Calculated properties

With HSE06, we obtain for monoclinic CsPSe4 (space group C2/m, #12) a calculated E_g (direct) of 2.48 eV.
Calculations on monoclinic Co2La4O9 (space group C2, #5) with r2SCAN+U yield a volume per atom of 13.1 Å³ per atom.